First-principles data

Formula	System	Functional	Remark	Activation barrier [eV]	Reverse barrier (from the adsorbed products) [eV]
otherwise H-covered Si(001)-2×1, with its top three layers of Ge	reaction Cl* + H* → HCl(g) (recombinative desorption; both atoms leave one Ge atom) with both atoms from the first of two neighbouring top atoms that aren't dimerised (GeH-Cl and GeH-H), 2.36 nm² cell	ωB97M-V//r2SCAN+rVV10	r2SCAN+rVV10 missed its lab check on barriers	2.14	0.77